Computed values

4H-SiC, carbon–magnesium complex (Cᵢ–Mg_Si), ground-state structure at each charge state q by DD-r²SCAN (remark: not checked against measurements) -> charge-state transition level (-2/-1) referenced to the VBM 2.66 eV, pressure derivative of the (-1/-2) level position above the valence-band maximum 4 meV/GPa, pressure dependence of the (-1/-2) level depth below E_C, d(E_C − E_T)/dP -1 meV/GPa
amorphous indium zinc oxide with an atomic In:Zn ratio of 5:1, In atom (bonded to 6 O; 2.99 Å from the defect) at interstitial H (charge -1; as a hydroxyl; nearest metals Zn at 2.4 Å, In at 2.6 Å, In at 2.9 Å, In at 3.0 Å and In at 3.0 Å) by r2SCAN (remark: not checked against measurements; a learned potential made the glass; the structure isn't a minimum in HSE06; it may ionize in a larger cell; metals trap two of the electrons, and in HSE06 such forms are almost never as stable as charge +1; includes a lasting rearrangement of the glass; without the cell's charged background, about 0.2 eV higher per unit of positive charge; with the core hole its sign may differ) -> In 1s XPS binding energy shift (initial-state approximation) referenced to the mean of all In sites in the defect-free film -0.70 eV, In 1s binding energy shift without final-state effects, relative to the same atom in the absence of the defect -0.21 eV
hydroxyl-terminated α-Al₂O₃(0001) (15.3 μ-OH/nm²), band of the Al-O stretch of OH bonded to two Al (mixed with the bend of OH bonded to two Al; 3 modes per cell) at the reacting site after the step O-H* + O-MoF5* → (O)2MoF4* + HF (earlier: MoF6 binds at O-H and loses F as HF), A_cell = 1.4 nm² by rev-vdW-DF2 (remark: not checked against measurements; the product may have lower forms; less sure, as it couples to atoms that were held) -> infrared band strength per cell for out-of-plane polarisation 20 km/mol
amorphous multicomponent oxide with In, Ga and Zn cations in a mole ratio of 3:1:2, Ga atom (bonded to 4 O; 3.41 Å from the defect) at an O vacancy holding two H (charge +2; as one H on metal and a hydroxyl; the missing O was bonded to 1 In and 2 Zn; nearest metals Zn at 1.9 Å, Zn at 2.0 Å, In at 2.1 Å, In at 3.3 Å and Ga at 3.4 Å) by HSE06 on r²SCAN geometries (remark: such values missed their lab check; a learned potential made the glass) -> nuclear quadrupole coupling constant C_Q of ⁷¹Ga 22.1 MHz
ZnF2(110) with one added ZnF2 unit, ligand transfer F* + HCl → Cl* + HF, which hands Cl to the added Zn atom (originally bonded to 5 F), 1.65 nm² cell by ωB97M-V//r²SCAN+rVV10 (remark: r2SCAN+rVV10 missed its lab check on barriers; a more strongly bound state lies off this path; the product has a lower form) -> overall barrier height with desorption, max(E_j − E_i) for state j after state i 0.76 eV
Ga₇AlAs₈ [No. 216], germanium dopant on an aluminum site (Ge_Al), ordered structure, atoms exchanged with the bulk elements by HSE06 (remark: not checked against measurements) -> defect formation energy at mid-gap 1.38 eV, stable charge state q at midgap E_F 1 e, defect formation energy of the +1 charge state for E_F at the valence band edge 0.64 eV
gas-phase dissociative ionization e⁻ + As(NEtMe)2(OH) → As(NEtMe)(OH) + NEtMe⁺ (rearranged) + 2 e⁻ by PBE0-D3(BJ)//ωB97X-D3(BJ) (remark: not checked against measurements) -> E_th (thermochemical, 0 K) 7.70 eV
HI adsorbed on Ru(0001) precovered with 3.1 Me-amd per nm², 1.59 nm² cell, Me-amd: N,N'-dimethylacetamidinate by rev-vdW-DF2 (remark: this method missed its lab check on clean surfaces) -> binding energy to the surface (negative if bound) -0.30 eV
beta-Si3N4 [P63/m], B on Si's site next to C on Si's site, net spin 2 μB at charge +1 and 1 μB at charge 0, in a metastable form at charge 0 by HSE06 + one-dimensional multiphonon theory (remark: such values missed their lab check badly, and real capture can be far faster) -> direct MPE hole capture cross section at 300 K (initial charge 0) 1.3e-14 cm², direct MPE hole capture cross section at 150 K (initial charge 0) 2e-14 cm², direct MPE hole capture cross section at 450 K (initial charge 0) 1e-14 cm², nonradiative hole capture coefficient at 300 K, direct multiphonon emission, for a centre initially in charge state 0 1.6e-07 cm³/s, local Arrhenius activation energy of the cross-section for capturing a hole at charge 0, near 300 K -0.02 eV
gas-phase reaction MoCl5 + Si(OH)(OSiH3)3 → Mo(OH)Cl4 + SiCl(OSiH3)3, second reactant: a molecular model of a lone silanol; surface modeled: silica by ωB97X-D3(BJ) -> ΔS_rxn at 298 K and 1 bar 0.9 J/(mol K)
freestanding anatase-phase (I41/amd) TiO₂ nanosheet with (101) faces and 6 cation layers, 2×1 cell, bare, doped with 2 N for O and 1 O vacancy per 39 Å² cell, dopants in the middle layers by one-shot HSE06 on r²SCAN+rVV10 orbitals and geometries (remark: not checked against measurements; one-shot gaps come out too wide in this compound; the k-mesh can miss a band edge) -> depth of the conduction band minimum below the higher of the two surface vacuum levels 4.12 eV, EA (lower-vacuum-level face) 4.06 eV, calculated bandgap (counting any surface states) 3.60 eV
silanol-terminated SiO₂(101) in the α-cristobalite structure, α_OH = 4.9 OH/nm² (single silanols only), reaction O-Ni(acac)* + H2O → O-Ni(OH)* + Hacac (co-reactant's ligand exchange; following O-H* + Ni(acac)2 → O-Ni(acac)* + Hacac; the grafted Ni is bonded to one O and one OH of the surface), lateral cell area of 1.63 nm² by r²SCAN+rVV10 (remark: the saddle may be that of another motion) -> Bader atomic charge Q(Ni) of the reacting atom in the transition-state structure 1.34 e
clean monoclinic ZrO₂(-111) slab, Cl atom (in Cl3Si; bonded to Si) of the adsorbed product of the step SiCl3* → SiCl2* + Cl* (earlier: Si2Cl6 dissociates at its bond to SiCl3; SiCl3 = trichlorosilyl), coverage 0.75 × 10¹⁴ cm⁻² by r²SCAN ΔSCF on r²SCAN+rVV10 geometries (remark: its lab check passed, but had no case like this; the product may have lower forms) -> binding energy E_b of the chlorine 2p3/2 level with respect to the vacuum level of the surface without adsorbates (calibrated to one measured line) 203.82 eV
monoclinic HfO2(001) on amorphous SiO2, Si atom (bonded to 4 O at 1.61 to 1.63 Å; 2.3 Å from the defect's centre; 4.2 Å into the amorphous SiO2 from the interface) at an O vacancy (charge +2; 6.2 Å into the amorphous SiO2 from the interface) in a stack by r²SCAN ΔSCF on HSE06 geometries (remark: atoms' shifts narrowly missed their lab check; one small model of the interface; includes a wider rearrangement of the stack; not converged with the cell's size; the frozen core made Si's shifts 12% too large in test molecules) -> Si 2p binding energy shift with respect to the same atom without the defect 0.58 eV
low-k OSG Si-O scission by 2 HF (aqueous, cluster model Si(CH₃)(OH)₂-OSi(OH)₃), 1 M pre-complexed etchant, +3 explicit H2O, associative route by PBE0-D3(BJ)/SMD//B3LYP-D4 (remark: this method missed its lab check) -> Gibbs energy of activation at 25 °C taken as the largest increase from the reactants or any preceding minimum 68.7 kJ/mol, log10 k (Eyring, per bond, k in s⁻¹, 25 °C, 1 M preassociated etchant) 0.8
zero-bias junction of FE Hf₀.₅Zr₀.₅O₂(001) (Pca2_1) with O-terminated IrO₂(100) on both sides, 8 cation planes thick, ordered alloy, rutile IrO2 strained to fit the film, abrupt single-domain model, polarization counted from cubic fluorite, with 1/2 O added for each outermost cation at its top interface, polarized toward the top interface by r²SCAN+rVV10 (remark: not checked against measurements; an electrode reconstructed; the reference film became distorted at an interface; includes any change in the interface's reconstruction) -> excess-oxygen formation energy at the initially stoichiometric interface (uncorrected, chemical potential set by O₂ at 0 K) -0.84 eV per O added
amorphous multicomponent oxide with In, Ga and Zn cations in a mole ratio of 3:2:1, Ga atom (bonded to 4 O; 2.56 Å from the defect) at interstitial H (charge -1; as a hydroxyl; nearest metals Ga at 2.3 Å, Ga at 2.6 Å, Zn at 2.6 Å, Ga at 2.7 Å and In at 2.9 Å) by r2SCAN (remark: not checked against measurements; a learned potential made the glass; it may ionize in a larger cell; metals trap two of the electrons, and in HSE06 such forms are almost never as stable as charge +1; without the cell's charged background, about 0.2 eV higher per unit of positive charge; with the core hole its sign may differ) -> Ga 1s XPS binding energy shift (initial-state approximation) referenced to the mean of all Ga sites in the defect-free film 0.48 eV, Ga 1s binding energy shift without final-state effects, relative to the same atom in the absence of the defect 0.23 eV
AlN, vacancy–calcium complex (V_N–Ca_Al), charge -1, spin 1/2, about C1 symmetry, nucleus: N with 4 Al at 1.86 to 1.91 Å, 4.91 Å from the atom with the most spin by PBEsol on HSE06 geometries -> ¹⁴N isotropic hyperfine coupling constant 19.7 MHz, ¹⁴N dipolar HFCC A_dip (A∥ = A_iso + 2A_dip) 2.15 MHz, C_Q(¹⁴N) 0.14 MHz, spin density integrated over the atom's Voronoi cell 0.051 electrons
baddeleyite-type HfO₂, vacancy–sulfur complex (V_O–S_O), charge +1, spin 1/2, on the O site with 3 Hf at a mean 2.08 Å and the O site with 3 Hf at a mean 2.08 Å, about C1 symmetry, nucleus: Hf with 5 O at 2.07 to 2.16 Å and 1 S at 2.37 Å, 3.56 Å from the atom with the most spin by DD-PBE0 on HSE06 geometries (remark: hardly checked against measurements for such a metal; the orbital term is left out, and may be large; the isotropic part lacks core polarization) -> isotropic hyperfine coupling constant of ¹⁷⁷Hf 8.59 MHz, ¹⁷⁷Hf anisotropic hyperfine parameter b (A∥ = a + 2b) 5.01 MHz
Si, chromium–gallium complex (Crᵢ–Ga_Si), q = 0, S = 5/2, approximately C_3v symmetry by PBEsol on HSE06 geometries -> combined contribution of all chromium atoms to the net spin magnetisation 3.26 electrons, combined contribution of all gallium atoms to the net spin magnetisation 0.09 electrons, combined contribution of all silicon atoms to the net spin magnetisation 1.65 electrons
pristine Si₀.₅Ge₀.₅(100) with buckled dimers in a p(2×2) arrangement, Hf atom (bonded to 3 N and 5 C, and to Ge of the surface) of intact adsorbed HfCp(NMe2)3, coverage 0.82 × 10¹⁴ cm⁻² by r²SCAN ΔSCF on r²SCAN+rVV10 geometries (remark: not checked against measurements; one random arrangement of the alloy; partly dissociated, with a bond stretched by over 18%; at best metastable, as a reacted form is lower; less sure for a transition metal in a compound) -> Hf 4f7/2 CLS (reference: Hf coordinated to 3 N and 5 C in a free CpHf(NMe2)3 molecule) 0.37 eV, initial-state part of the Hf 4f7/2 shift (relative to Hf bonded to 3 N and 5 C in gaseous HfCp(NMe2)3) 1.99 eV, final-state (screening) part of the Hf 4f7/2 shift (relative to Hf bonded to 3 N and 5 C in gaseous HfCp(NMe2)3) -1.62 eV
HfZrO₄ [No. 7], yttrium–carbon complex (Y_Hf–C_O), polar orthorhombic phase, Hf and Zr in alternate (001) planes, charge 0, spin 1/2, on the O site with 2 Hf and 2 Zr at a mean 2.19 Å, about C1 symmetry, nucleus: Hf with 6 O at 2.07 to 2.24 Å and 1 C at 2.41 Å, 2.41 Å from the atom with the most spin by PBEsol on HSE06 geometries (remark: this charge is never the stable one; the isotropic part lacks core polarization) -> isotropic hyperfine coupling constant of ¹⁷⁷Hf 63.8 MHz, ¹⁷⁷Hf anisotropic hyperfine parameter b (A∥ = a + 2b) 6.29 MHz
B at the Cu(111)/Ta-terminated rock-salt TaN(111) coincidence interface, 1 solute per 0.72 nm², 13:9 surface unit cell match, twist angle 13.9°, TaN strain -2.3% and -2.3% by r2SCAN (remark: not checked against measurements; an idealized interface, with no sites tried inside the TaN; the partner has distorted; the conductor would break within itself first) -> E_seg^FS, interstitial solute from bulk Cu to the TaN fracture surface (negative = bound) -1.78 eV
GaN (P63mc) with Sb on 1.39% of the N sites (6.1×10²⁰ cm⁻³), periodic array of neutral dopants, at the undoped r2SCAN lattice, no spin-orbit coupling by r2SCAN (remark: not checked against measurements) -> root-mean-square matrix element for electron scattering by dopants, multiplied by the cell volume, at wavevector transfer 0.40 Å⁻¹ and 0.65 eV from the band edge 49 eV Å³
pristine Cu(111), C atom (bonded to H, N and 2 C; one of 2 alike) of intact adsorbed (di-sec-butylamino)silane, coverage 1.14 × 10¹⁴ cm⁻² by r²SCAN on r²SCAN+rVV10 geometries -> Bader charge on C in the ground state 0.38 e, initial-state ΔBE(C 1s) range across like atoms (max − min) 0.07 eV
amorphous Ga-Zn oxide (Ga:Zn = 1:2), O atom (bonded to 4 Zn; 3.67 Å from the defect) at an O vacancy (charge +2; the missing O was bonded to 1 Ga and 2 Zn; nearest metals Zn at 2.4 Å, Ga at 2.4 Å, Zn at 3.0 Å, Zn at 3.2 Å and Zn at 3.5 Å) by HSE06 on r²SCAN geometries (remark: such values missed their lab check; a learned potential made the glass) -> ¹⁷O QCC (C_Q) -2.76 MHz
wurtzite ZnO [P63mc], Ag on Zn's site next to F on O's site, charge +1, spin 1/2, about Cs symmetry, nucleus: Ag with 3 O at 2.05 to 2.14 Å, part of the defect and with the most spin by DD-PBE0 on HSE06 geometries (remark: transition-metal guests' couplings missed their lab check; the orbital term is left out, and may be large) -> isotropic component of the silver-107 hyperfine tensor 75.5 MHz, b(¹⁰⁷Ag) (A∥ = a + 2b) 27.7 MHz
amorphous Ga-Zn oxide (Ga:Zn = 2:1), Ga atom (neighbours O at 1.78, 1.87, 1.87 and 1.94 Å; nearest metal Zn at 2.83 Å; 1.91 Å from the defect) at an O vacancy (charge +2; the missing O was bonded to 3 Ga; nearest metals Ga at 1.7 Å, Ga at 1.9 Å, Ga at 2.5 Å, Ga at 3.3 Å and Zn at 3.3 Å) by LAK on r²SCAN geometries (remark: such values missed their lab check; a learned potential made the glass; includes a lasting rearrangement of the glass) -> nuclear quadrupole coupling constant C_Q of ⁷¹Ga 13.4 MHz, quadrupolar asymmetry parameter η_Q 0.72
amorphous In-Ga-Zn oxide (In:Ga:Zn = 1:3:2), O atom (bonded to 3 Ga; 3.14 Å from the defect) at an O vacancy (charge 0; the missing O was bonded to 2 Ga and 1 Zn; nearest metals Ga at 1.7 Å, Ga at 1.7 Å, Zn at 2.8 Å, Ga at 3.2 Å and Ga at 3.3 Å) by r2SCAN (remark: not checked against measurements; a learned potential made the glass; with the core hole its sign may differ) -> O 1s XPS binding energy shift (initial-state approximation) referenced to the mean of all O sites in the defect-free film 0.06 eV, O 1s binding energy shift without final-state effects, relative to the same atom in the absence of the defect 0.08 eV
2H-WSe₂, vacancy–niobium complex (V_Se–Nb_W), 2H polytype, at the measured lattice, charge -1, atom: W with 5 Se at 2.50 to 2.54 Å and 1 Nb at 3.11 Å, 2.5 Å from the defect by PBEsol ΔSCF on r²SCAN geometries (remark: such values missed their lab check, which had only other elements) -> W 4f core-level shift (CLS) referenced to the ideal bulk crystal -0.50 eV
H interstitial near the Al₂O₃/4H-SiC(0001) interface, 2.5 Å into the 4H-SiC from interface 2, the C face, (000-1), of 4H-SiC against Al2O3, bonded to 1 C + 1 Si at charge +1, bonded to 1 C at charge -1 by HSE06 (remark: one site in one model; this method missed its lab check; includes rebonding) -> configuration coordinate displacement ΔQ for the +1/-1 transition 6.1 amu^½ Å
acid hydrolysis with H₃O⁺ of the Si–H bond of Si(SiH₃)(OH)₂–H, a Si cluster model, in water, 3 additional explicit water molecules, 1 M etchant, direct pathway without adduct formation by DLPNO-CCSD(T)/CBS//B3LYP-D4 plus ωB97M-V/SMD solvation (remark: this method missed its lab check; probably too high, as the hydronium must stay beside the bond) -> ΔG of the reactant complex vs. separated reactants (25 °C) 32.7 kJ/mol, Gibbs energy of activation Δ‡G from separated reactants (silicon–oxygen bond formation, silicon–hydrogen bond cleavage and 2 hydrogen transfers, T = 25 °C) 122.0 kJ/mol, G(product complex) − G(separated reactants) at 25 °C -43.7 kJ/mol